Formula	System	Theory	Remark	Isotropic ⁶⁷Zn hyperfine coupling constant [MHz]	Smallest-magnitude ⁶⁷Zn A-tensor principal component [MHz]	Intermediate-magnitude ⁶⁷Zn A-tensor principal component [MHz]	Principal ⁶⁷Zn hyperfine coupling constant of largest magnitude [MHz]
amorphous oxide of Ga and Zn in the atomic ratio 2:1	Zn atom (neighbours O at 1.88, 1.90 and 1.92 Å; nearest metal Ga at 2.69 Å; 3.62 Å from the defect) at an O vacancy holding one H (charge 0; as H on metal; the missing O was bonded to 3 Ga; nearest metals Ga at 2.2 Å, Ga at 2.3 Å, Ga at 2.4 Å, Ga at 2.7 Å and Zn at 3.0 Å)	r2SCAN	not checked against measurements; a learned potential made the glass; the isotropic part lacks core polarization; this form is never the stable one in HSE06	31.8	23.9	27.1	44.5
amorphous InGaZnO4	Zn atom (neighbours O at 1.91, 1.97, 1.98 and 2.02 Å; nearest metal Zn at 2.98 Å; 3.57 Å from the defect) at an O vacancy holding one H (charge 0; as H on metal; the missing O was bonded to 2 Ga and 2 Zn; nearest metals Zn at 1.7 Å, Zn at 2.0 Å, Ga at 2.2 Å, Ga at 2.4 Å and Zn at 3.4 Å)	LAK on r²SCAN geometries	not checked against measurements; a learned potential made the glass; the isotropic part lacks core polarization; this form is never the stable one in HSE06	12.5	11.1	11.7	14.6
amorphous In-Ga-Zn oxide (In:Ga:Zn = 5:1:6)	Zn atom (neighbours O at 1.86, 1.88 and 1.94 Å; nearest metal In at 2.97 Å; 4.1 Å from the defect) at an O vacancy holding one H (charge 0; as H on metal; the missing O was bonded to 1 In, 1 Ga and 1 Zn; nearest metals Ga at 2.0 Å, In at 2.1 Å, Zn at 2.5 Å, Zn at 3.3 Å and Zn at 3.7 Å)	r2SCAN	not checked against measurements; a learned potential made the glass; it may ionize in a larger cell; the isotropic part lacks core polarization; this form is never the stable one in HSE06	13.4	7.4	9.4	23.3
amorphous In-Ga-Zn-O (In:Ga:Zn = 1:1:2)	Zn atom (neighbours O at 1.88, 1.93 and 2.10 Å; H at 1.80 Å; nearest metal In at 2.75 Å; 1.8 Å from the defect) at an O vacancy holding one H (charge 0; as H on metal; the missing O was bonded to 3 In and 1 Zn; nearest metals Zn at 1.9 Å, In at 2.0 Å, In at 2.3 Å, In at 2.6 Å and Zn at 3.7 Å)	HSE06 on r²SCAN geometries	not checked against measurements; a learned potential made the glass; it may ionize in a larger cell; the isotropic part lacks core polarization; this form is never the stable one in HSE06	43.7	38.8	42.9	49.5